Crystal  Symmetry  Method  Remark  Bulk over shear modulus  Longitudinal sound speed [km/s]  Transverse sound speed [km/s]  Mean sound speed [km/s]  Debye temperature [K]  Minimum lattice thermal conductivity [W/(m K)]
AsCsMn  P4/nmm  r²SCAN+rVV10  -  1.27  3.13  1.94  2.14  209  0.42
Hf2ZrAlN  Cmcm  r2SCAN  metallic, and in good metals electrons carry most of the heat  1.50  5.57  3.31  3.66  425  1.0
Mg2Ni9O13  C2/m  r²SCAN+U  metallic, and in good metals electrons carry most of the heat  2.70  6.84  3.41  3.82  543  1.7
C8H12Li2N2O13  P21/m  r²SCAN+rVV10  -  1.98  5.24  2.88  3.21  465  1.4